## a Ge vacancy near the interface of SiO2 on Ge(001), 3.4 Å into the Ge from interface 1, at a site bonded to 4 Ge
DFT-HSE06 results
remark: one site in one model; one charge is only metastable; not converged with the cell's size; this method missed its lab check
ε(-3/-4) − E_VBM, a-SiO2: 4.46 eV
(-3/-4) charge transition level below the CBM of amorphous SiO2: 3.02 eV

## Ru diffusion along the Σ5(310)[001] STGB in fcc Ir
DFT-PBEsol results
remark: the same calculation in r2SCAN missed its lab check
Q along [001] (formation + migration): 2.41 eV
Q along [1-30] (formation + migration): 2.41 eV

## gas-phase ligand exchange Zr(N(CH3)2)4 + AlH3 → ZrH(N(CH3)2)3 + AlH2(N(CH3)2)
r2SCAN-D4//ωB97X-D3(BJ) results
remark: not checked against measurements
enthalpy change of the reaction at 298 K: -6.9 kJ mol⁻¹

## unsupported ultrathin film of rutile-phase GeO2 (P42/mnm) consisting of 6 cation planes parallel to (101), 2×1 in-plane cell, NH takes the place of 2 of the oxygen atoms per 46 Å² of each surface
r2SCAN on r2SCAN+rVV10 geometries results
remark: not checked against measurements
surface energy per unit area (mean of both faces, relative to the crystal and free NH3 and H2O at 0 K): 1.64 J/m²
energy relative to bulk rutile (P42/mnm) and free NH3 and H2O at 0 K: 395.4 meV per cation
formation energy per NH replacing one O of the pristine slab, using NH3 and producing H2O (negative if favorable): -0.218 eV

## yttrium- and vanadium-codoped HfO2, space group Pbcn (No. 60), cation-site fractions 3.12% Y and 3.12% V, 0 GPa, Hf30YVO64 quasirandom supercell, single configuration
r2SCAN+rVV10 results
volume per cation: 36.34 Å^3

## amorphous form of InGaZnO4, O atom (bonded to 2 In and 1 Zn; 2.90 Å from the defect) at an O vacancy holding one H (charge -1; as H on metal; the missing O was bonded to 3 In; nearest metals In at 1.7 Å, In at 1.8 Å, In at 2.2 Å, Zn at 3.1 Å and In at 3.2 Å)
DFT-r2SCAN results
remark: not checked against measurements; a learned potential made the glass; it may ionize in a larger cell; metals trap two of the electrons, and in HSE06 such forms are almost never as stable as charge +1; without the cell's charged background, about 0.2 eV higher per unit of positive charge; with the core hole its sign may differ
initial-state O 1s binding energy relative to the average for oxygen in the defect-free film: -0.80 eV
O 1s binding energy shift in the initial-state approximation, relative to the same atom without the defect: -0.30 eV

## S-doped GaAlAs2 (P-4m2, 1.4×10²¹ cm⁻³, 6.25% of As sites substituted), chemically ordered alloy, periodic neutral impurities, r2SCAN lattice of the undoped host, spin-orbit coupling neglected
TASK on r2SCAN geometries results
remark: not checked against measurements
Fermi-surface band velocity as a fraction of the undoped band's, corrected for folding by the dopant superlattice: 0.95
retained spectral weight (unfolded band, Fermi surface): 88 %
relative S weight in the band's Fermi-surface states: 5.5 %
percentage contribution of the replaced atom to the undoped band at the Fermi level: 2.5 %

## a single Ni adatom on Cu(100) under 1.5% of biaxial tension
DFT-PBEsol results
remark: not checked against measurements
adatom migration barrier for hopping in the most favourable direction: 0.905 eV
Ea (exchange mechanism, adatom with surface atom): 0.600 eV

## La2O3(0001) (hexagonal, hydroxylated, 10.0 OH/nm²), C atom (in C6H17HfN2O; bonded to 2 H, N and C; one of 2 alike) of the adsorbed product of the step O-Hf(NEtMe)3* + H2O → O-Hf(NEtMe)2(OH)* + HNEtMe (earlier: Hf(NEtMe)4 binds at O-H and loses NEtMe as HNEtMe), coverage 0.83 × 10¹⁴ cm⁻²
r2SCAN+rVV10 results
remark: one of several forms of this termination; the surface is metastable, as it has a lower form; the product may have lower forms
shortest C–H bond length: 1.10 Å
length of the longest carbon–hydrogen bond: 1.11 Å
bond distance R(C–N): 1.45 Å
length of the C–C bond: 1.53 Å
z coordinate relative to the highest non-hydrogen atom of the slab without adsorbate: 3.6 Å

## fluorinated β-Ga2O3(010) with 11.6 F/nm², ligand transfer F* + SiH4 → H* + SiH3F, which hands H to a top Ga atom (originally bonded to 3 F and 2 O), simulation cell with a 1.37 nm² cross-section parallel to the surface
r2SCAN+rVV10 results
remark: not checked against measurements; the surface is metastable, as it has a lower form
adsorption energy E_ads prior to reaction, with negative values for exothermic adsorption: -0.64 eV
energy of the separated products relative to the separated reactants: -0.19 eV
reaction energy before product desorption, relative to the separated reactants: -1.06 eV
energy of the desorbed gaseous product relative to its adsorbed state: 0.87 eV

## CH3CH2I* dissociating to C2H5* + I* on Ru(0001) at 1.9 chd/nm², 1.59 nm² cell, chd: 1,3-cyclohexadiene
r2SCAN+rVV10//rev-vdW-DF2 results
remark: the same calculation in rev-vdW-DF2 missed its lab check on clean surfaces' barriers; the clean surface's cell may differ in width; further bonds break past the saddle
ΔΔE_TS (covered − clean, each vs. gas phase): 0.41 eV

## W/o-HfO2/W stack in short circuit ((001)-oriented Pca2_1 film, (110)-oriented metal), single-domain ferroelectric 10 cation planes thick, misfit taken up by straining bcc W, abrupt interfaces, taking P = 0 for cubic fluorite
LDA on r2SCAN+rVV10 geometries results
remark: not checked against measurements
out-of-plane electric field Ez inside the film (negative if antiparallel to P): 1.9 MV/cm

## bare (10-10) surface of AlN, band of the antisymmetric N-C stretch of CH3 bonded to N (the highest in wavenumber of 3 such; one mode per cell) at the reacting site after the step Hf(NMe2)4 → Hf(NMe2)3* + NMe2*, cell covering 0.9 square nanometres
DFT-PBEsol results
remark: not checked against measurements; the product may have lower forms
integrated IR absorption intensity per cell, polarised along the surface normal: 3.2 km/mol

## C on Hf's site near the interface of monoclinic HfO2(001) on amorphous SiO2, 0.4 Å into the monoclinic HfO2 from interface 2, at a site bonded to 7 O, Fermi level at the VBM of monoclinic HfO2, against graphite and hcp Hf
HISS results
remark: one site in one model; includes a wider rearrangement of the stack; its depth differs with its charge; a hybrid's energy for a metal is a doubtful reference; not checked against measurements
formation energy (q = -2): 18.61 eV

## gallium nitride GaN, Rh_i, charge 0, spin 1/2, about C1 symmetry, nucleus: Ga with 4 N at 1.91 to 1.95 Å, 4.16 Å from the atom with the most spin
DFT-HSE06 results
remark: the isotropic part lacks core polarization
smallest-magnitude principal value of the ⁶⁹Ga hyperfine tensor: 60.9 MHz
⁶⁹Ga A-tensor eigenvalue of intermediate magnitude: 60.9 MHz
⁶⁹Ga principal hyperfine coupling constant (largest in magnitude): 75.9 MHz

## rhombohedral Bi2Te3 [R-3m, no. 166], Mn_i
DFT-HSE06 results
remark: this charge state isn't settled
minimum Mn–Te interatomic distance in charge state +2: 2.91 Å

## oxygen vacancy in amorphous indium–zinc oxide (In:Zn atomic ratio 1:5), averaged across sites
DD-PBE0 + transition-state theory with r2SCAN prefactors results
remark: a learned potential made the glass; not checked against measurements; only 8 of 24 sites gave a value; in r2SCAN it would probably ionise first at most sites; a larger cell would probably lower r2SCAN's barrier at most sites
log₁₀ Γv (Γv in s⁻¹), minimum-barrier vacancy hop, charge 0, T = 100 °C: -5.5
log₁₀ Γv (Γv in s⁻¹), minimum-barrier vacancy hop, charge 0, T = 250 °C: 0.0
log₁₀ Γv (Γv in s⁻¹), minimum-barrier vacancy hop, charge 0, T = 400 °C: 3.0

## AuAl2 intermetallic [Fm-3m, no. 225], potassium diffusing by the vacancy mechanism, occupying the Al lattice site, associated with a missing Al atom
RPBE on r2SCAN geometries results
remark: the same calculation in r2SCAN missed its lab check; may not be converged with the cell's size
diffusion activation energy at constant vacancy concentration: -0.22 eV

## amorphous multicomponent oxide with In, Ga and Zn cations in a mole ratio of 2:1:3, O atom (bonded to 4 In; 2.70 Å from the defect) at an O vacancy holding two H (charge 0; as two H on metals; the missing O was bonded to 2 In and 2 Zn; nearest metals In at 2.2 Å, In at 2.2 Å, Zn at 2.4 Å, Zn at 3.1 Å and Zn at 3.1 Å)
DFT-r2SCAN results
remark: not checked against measurements; a learned potential made the glass; with the core hole its sign may differ
initial-state O 1s binding energy relative to the average for oxygen in the defect-free film: 0.03 eV
O 1s binding energy shift in the initial-state approximation, relative to the same atom without the defect: -0.13 eV

## H_i in a-In-Ga-Sn-O (In:Ga:Sn = 1:1:1)
DD-PBE0 results
remark: a learned potential made the glass; not checked against measurements
standard deviation across sites of the minimum activation energy for a single proton jump to another O, in the +1 charge state: 0.33 eV

## m-HfO2, F_O-Y_Hf complex, charge +1, spin 1/2, on the O site with 3 Hf at a mean 2.08 Å, about C1 symmetry, nucleus: Y with 6 O at 2.15 to 2.40 Å and 1 F at 2.23 Å, part of the defect, 2.4 Å from the atom with the most spin
DFT-HSE06 results
remark: the isotropic part lacks core polarization
⁸⁹Y hyperfine A-tensor eigenvalue of smallest magnitude: -1.08 MHz
⁸⁹Y hyperfine A-tensor eigenvalue of second-largest magnitude: 2.07 MHz
⁸⁹Y hyperfine A-tensor eigenvalue of largest magnitude: 2.16 MHz

## slab of GaN with Si3N4-covered polar faces, Si atom (bonded to 3 N at 1.71 to 1.79 Å; 1.6 Å from the defect's centre; 4.4 Å into the amorphous Si3N4 from the interface at the Ga face (0001) of GaN) at an N vacancy (charge +1; 3.4 Å into the amorphous Si3N4 from the interface at the Ga face (0001) of GaN) in a stack
r2SCAN ΔSCF on HSE06 geometries results
remark: atoms' shifts narrowly missed their lab check; one small model of the interface; the frozen core made Si's shifts 12% too large in test molecules
Si 2p chemical shift relative to the same atom in the absence of the defect: 0.05 eV

## Au diffusion along the Σ11 (113)[1-10] symmetric tilt grain boundary in fcc Rh
DFT-PBEsol results
remark: the same calculation in r2SCAN missed its lab check
substitutional Au energy relative to the most stable Au site there: 0.00 eV
energy of the Au_Rh–V_Rh pair relative to the most stable Au state there: 1.47 eV

## bilayer of WSSe (S-W-Se from the bottom) on WSSe (Se-W-S from the bottom) with its upper layer shifted 1/6 of the cell's long diagonal from AbA AbA stacking, under a vertical pressure of 8 GPa, sites lettered from the bottom, anions in capitals, AbA BcB is at 1/3
r2SCAN+rVV10 results
remark: not checked against measurements
stacking energy (enthalpy) relative to AbA BcB: 190.40 meV per unit cell
interlayer separation measured between the facing planes of atoms: 2.896 Å
electrostatic potential difference (vacuum above minus vacuum below): -33.7 mV

## single Rh-for-Ti substitution 3.8 Å under the mixed Si–Ti termination of Ti5Si3(0001)
rev-vdW-DF2 results
height h of Rh above the top atoms of the bare surface: -3.84 Å
off-site displacement of Rh: 0.01 Å
Rh–Si nearest-neighbour distance: 2.54 Å
Rh–Ti nearest-neighbour distance: 2.57 Å
net charge on rhodium (Bader partitioning): -1.03 e
largest atomic displacement in the host lattice: 0.09 Å

## monoclinic ZrO2 [P2_1/c, no. 14], Pb_Zr, charge -1, spin 1/2, about C1 symmetry, nucleus: O with 3 Zr at 2.13 to 2.21 Å and 1 Pb at 2.31 Å, 2.31 Å from the atom with the most spin
DD-PBE0 on HSE06 geometries results
remark: this charge is never the stable one
Fermi contact hyperfine coupling a_iso of ¹⁷O: -69.5 MHz
uniaxial hyperfine constant b of the oxygen-17 nucleus (A∥ = a + 2b): -16.6 MHz
¹⁷O NQCC: -1.26 MHz
net spin within the atom's Voronoi cell: 0.107 electrons

## reaction SiHCl3* → SiCl3* + H* on Si-terminated C54-TiSi2(111) precovered with 3.9 (Cp) per nm², 1.82 nm² of surface per periodic cell
r2SCAN+rVV10//rev-vdW-DF2 results
remark: the same calculation in rev-vdW-DF2 missed its lab check on clean surfaces' barriers; the layer has a lower arrangement that the search missed; DFT didn't follow the whole path; the saddle is mainly another motion than the bond's breaking; the clean surface's cell may differ in width; the clean surface's value is doubtful; it binds differently on the clean surface
ΔΔE_TS (covered − clean, each vs. gas phase): 1.89 eV

## rock salt Zn0.67Mg0.33O with Hf on 4.17% of the cation sites and compensating vacancies on 4.17% of the cation sites, stress-free, one quasi-random Zn28Mg16Hf2O48 cell
r2SCAN+rVV10 results
remark: this method missed its lab check
total energy difference with respect to the wurtzite phase: -38.7 meV per formula unit

## Si0.5Ge0.5(100) with OH and H coadsorbed at the Si and Ge sites, respectively, of every dimer, on alternate sides of the row, C atom (in C6H18N3Ti; bonded to 3 H and N; one of 6 alike) of the adsorbed product of the step O-H* + Ti(NMe2)4 → O-Ti(NMe2)3* + HNMe2, coverage 0.82 × 10¹⁴ cm⁻²
r2SCAN on r2SCAN+rVV10 geometries results
remark: one random arrangement of the alloy; the product may have lower forms
Q_Bader of C (ground state): 0.44 e
QTAIM charge of C in the presence of the core hole, including the hole's charge: -0.73 e
Bader electrons gained by the adsorbate upon core-hole creation (overestimates the charge transfer): 0.11
spread of the C 1s initial-state shifts across like atoms (highest minus lowest): 0.11 eV

## an adatom of Cs on free-standing monolayer 2H-WSe2
DFT-HSE06 results
remark: a shallow level, mostly set by the cell's size; depends on the cell's size; such values missed their lab check
donor level (+1/0) above Ev: 1.66 eV
donor level (+1/0) below Ec: 0.41 eV
absolute (+1/0) transition level (vacuum level = 0): -3.81 eV

## In2O3 (Ia-3) with Nb on 3.12% of the In sites (9.5×10²⁰ cm⁻³), periodic array of neutral dopants, site beside 6 O, at the undoped r2SCAN lattice, site symmetry 2, no spin-orbit coupling
HSE06 on r2SCAN geometries results
remark: this method missed its lab check; another form is close in energy, and other methods may prefer it
computed energy gap change of the dopant-free host with an equal number of excess electrons in a homogeneous neutralizing background: -0.215 eV
optical bandgap increase of the undoped host with as many excess electrons in a homogeneous neutralizing background: 1.595 eV
electron optical effective mass (undoped host, same electron concentration, jellium background): 0.426 m₀
bare plasma frequency ωp of the dopant-free host with equally many electrons in jellium: 2.48 eV

## amorphous In-Ga oxide (In:Ga = 3:1), O atom (bonded to 4 In; 3.39 Å from the defect) at an O vacancy holding two H (charge +2; as one H on metal and a hydroxyl; the missing O was bonded to 3 In and 1 Ga; nearest metals In at 2.1 Å, Ga at 2.2 Å, In at 2.2 Å, In at 2.5 Å and In at 3.4 Å)
DFT-r2SCAN results
remark: such values missed their lab check; a learned potential made the glass
oxygen-17 quadrupolar coupling C_Q: -2.25 MHz
ηQ: 0.64